Computed values

We ran HSE06 ΔSCF on r²SCAN+rVV10 geometries on a surface Hf atom (bonded to 6 O; 1.5 Å below the adsorbate-free surface's top heavy atom) beside the adsorbed product of the step O-H* + (O)2Hf(C5H5)(NMe2)* → (O)3Hf(C5H5)* + HNMe2 (earlier: HfCp(NMe2)3 binds at O-H and loses NMe2 as HNMe2, then the grafted group loses NMe2 as HNMe2 to another O-H) on monoclinic HfO₂(1̄11) hydroxylated to 2.3 bridged and 2.3 terminal OH groups/nm² (coverage 0.76 × 10¹⁴ cm⁻²) (remark: its lab check passed, but had no case like this; its calibration, in a metal, may not carry over; the product may have lower forms; less sure for a transition metal in a compound) and found that its Hf 4f7/2 XPS binding energy referred to the vacuum level of the surface before adsorption and calibrated to a single measured peak is 21.76 eV.
We ran r²SCAN ΔSCF on r²SCAN+rVV10 geometries on a Hf atom (in ClHf; bonded to Cl, and to 3 O of the surface) of the adsorbed product of the step O-H* + (O)2HfCl2* → (O)3HfCl* + HCl (earlier: HfCl4 binds at O-H and loses Cl as HCl, then the grafted group loses Cl as HCl to another O-H) on amorphous SiO2 with 4.1 OH per nm² (coverage 0.69 per nm²) (remark: its lab check passed, but had no case like this; one small patch, and a learned potential made the glass; the surface is metastable, as it has a lower form; its calibration, in a metal, may not carry over; the product may have lower forms; less sure for a transition metal in a compound) and found that its Hf 4f7/2 XPS binding energy referred to the vacuum level of the surface before adsorption and calibrated to a single measured peak is 23.24 eV.